Computed values

CaAu₂ in P6/mmm was studied in WC (remark: doubtful), where its mean Fermi speed equals 8.846 10⁵ m/s.